DFT results

ordered Ga₀.₅Al₀.₅Sb (space group P4̄m2), oxygen interstitial, ordered phase of the alloy; DD-RSH-CAM; distance from the O atom to its nearest neighbour, Al (charge 0): 1.69 Å; distance from the O atom to its nearest neighbour, Al (charge -2): 1.78 Å